Computed values

Compound  Space group  Case  Theory  Result
monoclinic AgAl5  No. 12  -  EAM (force field)  lowest zone-center optical phonon frequency (negative if imaginary) 95.82 cm-1
tetragonal Zr4Ta3TiGe4  No. 121  -  r2SCAN meta-GGA  lowest zone-center optical phonon frequency (negative if imaginary) 71.11 cm-1
Ca3Zn5S7Se  P3m1  -  DFT (PBEsol)  lowest zone-center optical phonon frequency (negative if imaginary) -33.79 cm-1; ⟨ε_∞⟩ 5.398; static refractive index n(0) averaged over directions 2.323
monoclinic BaW2O6  No. 12  -  r2SCAN meta-GGA  lowest zone-center optical phonon frequency (negative if imaginary) 82.87 cm-1
tetragonal Ag2Cu  No. 139  -  r2SCAN meta-GGA  lowest zone-center optical phonon frequency (negative if imaginary) 94.47 cm-1; ρ_ph(300 K) in the ab plane 2.512 μΩ·cm; phonon-limited electrical resistivity ρ_c at 300 K 2.441 μΩ·cm; λ_e-ph 0.174; 300 K electron mean free path 34.50 nm
orthorhombic ordered Al0.6In0.4As  No. 44  -  DFT (PBEsol)  lowest zone-center optical phonon frequency (negative if imaginary) 48.45 cm-1
tetragonal ordered Hf0.5Ti1.5MoPt  No. 107  +2.4% equibiaxial strain in (110)  r2SCAN meta-GGA  lowest zone-center optical phonon frequency (negative if imaginary) 62.27 cm-1
SiO2  Ibam  at 6 GPa  HSE06+D3(BJ)  lowest zone-center optical phonon frequency (negative if imaginary) 250.0 cm-1
hexagonal Sc3AuGa3Si2  No. 189  -  PET-OMat-S (machine-learned potential)  lowest zone-center optical phonon frequency (negative if imaginary) 61.30 cm-1
LaNi2Ga2  I4/mmm  -  HSE06 hybrid DFT  lowest zone-center optical phonon frequency (negative if imaginary) 52.98 cm-1
trigonal lithium indium telluride  No. 164  -  DFT-LDA  lowest zone-center optical phonon frequency (negative if imaginary) 89.51 cm-1
monoclinic IrAgCu3  No. 8  +3.6% biaxial strain parallel to (001), zero out-of-plane strain  r2SCAN meta-GGA  lowest zone-center optical phonon frequency (negative if imaginary) 46.16 cm-1
rhombohedral ordered GeS0.2Se0.4Te0.4  No. 160  +2% equibiaxial strain in (0001)  r2SCAN meta-GGA  lowest zone-center optical phonon frequency (negative if imaginary) 31.69 cm-1
monoclinic ordered In0.8Al0.2Sb0.6P0.4  No. 8  +0.5% equibiaxial strain in (001)  DFT (PBEsol)  lowest zone-center optical phonon frequency (negative if imaginary) 37.84 cm-1
orthorhombic Sn3PbSi2  No. 44  -  HSE06 hybrid DFT  lowest zone-center optical phonon frequency (negative if imaginary) 37.12 cm-1
cubic Ti2MoRu  No. 225  -  DFT (PBEsol)  lowest zone-center optical phonon frequency (negative if imaginary) 183.3 cm-1
H2InBr5  P1  on the lattice of H2GaBr5  PET-OMat-S+D3(BJ) (machine-learned potential)  lowest zone-center optical phonon frequency (negative if imaginary) 36.41 cm-1
tetragonal RhPdZnAl  No. 99  at 6 gigapascals  N12  lowest zone-center optical phonon frequency (negative if imaginary) 126.9 cm-1
tetragonal Rb2PdF5  No. 123  at 2.5 gigapascals  PET-MAD-S 1.6 (machine-learned potential)  lowest zone-center optical phonon frequency (negative if imaginary) 73.08 cm-1
cubic gallium niobate  No. 216  -  DFT (PBEsol)  lowest zone-center optical phonon frequency (negative if imaginary) 24.57 cm-1; ⟨ε_∞⟩ 2.443; static refractive index n(0) averaged over directions 1.563; optical anisotropy Δn (n_e − n_o) 0.000
trigonal BaMgPd2In2  No. 164  -  DFT (PBEsol)  lowest zone-center optical phonon frequency (negative if imaginary) 51.33 cm-1
rhombohedral Cu2SnCl6  No. 146  +3% biaxial strain parallel to (0001), zero out-of-plane strain  HSE06+D3(BJ)  lowest zone-center optical phonon frequency (negative if imaginary) 59.91 cm-1
L12 TiCo3  Pm-3m  -1.2% biaxial strain in the (111) plane  MACE-MPA-0 (machine-learned potential)  lowest zone-center optical phonon frequency (negative if imaginary) 156.5 cm-1
Pd2AuZn3  P4/mmm  at 10 GPa  HSE06 hybrid DFT  lowest zone-center optical phonon frequency (negative if imaginary) 71.67 cm-1
Ta4AlW5  P4/mmm  -  PET-OMAD-S (machine-learned potential)  lowest zone-center optical phonon frequency (negative if imaginary) 44.16 cm-1
rhombohedral barium bismuthate  -  +1.6% axial strain in the [0001] direction  PET-OMat-S (machine-learned potential)  lowest zone-center optical phonon frequency (negative if imaginary) -64.03 cm-1
monoclinic Ga2Se2S  No. 8  -3% equibiaxial strain in (100)  PET-OMAD-S+D3(BJ) (machine-learned potential)  lowest zone-center optical phonon frequency (negative if imaginary) 42.65 cm-1
tetragonal In2Ga2BAs5  No. 119  -  DFT-LDA  lowest zone-center optical phonon frequency (negative if imaginary) 43.29 cm-1
rhombohedral ordered Cs1.5Li1.5As  No. 166  -  r2SCAN meta-GGA  lowest zone-center optical phonon frequency (negative if imaginary) 33.50 cm-1
orthorhombic Ga6AlAsSb6  No. 44  uniaxial ε_[100] = +1%, ε_⊥ = 0  HSE06 hybrid DFT  lowest zone-center optical phonon frequency (negative if imaginary) 41.76 cm-1
trigonal ordered Fr3TeSe0.5S0.5  No. 143  -  PET-MAD-S 1.6 (machine-learned potential)  lowest zone-center optical phonon frequency (negative if imaginary) 22.70 cm-1
tetragonal V2Sn  No. 139  -  MACE-MPA-0 (machine-learned potential)  lowest zone-center optical phonon frequency (negative if imaginary) 154.9 cm-1